First-principles data

Task: estimate the DFT-r2SCAN result for gold at the titanium position in antiferrodistortive strontium titanate (charge +1, atom: Au with 6 O at 1.98 Å, part of the defect).
Answer: ground-state q_Bader(Au) 1.65 e

Q: What does DFT-r2SCAN give for interstitial Au in amorphous NbN (geometry-optimized from the largest cavities, site average) (remark: a learned potential made the glass)?
A: The net Bader charge on Au at the saddle point of the lowest-barrier jump is -0.67 e, the atomic volume of Au from Bader analysis, saddle point of the easiest hop is 21.8 Å3, the atomic magnetic moment of Au at the saddle of the minimum-barrier hop is 0 μB and the distance between Au and the closest neighboring atom at the saddle point of the lowest-barrier jump is 2.39 angstrom.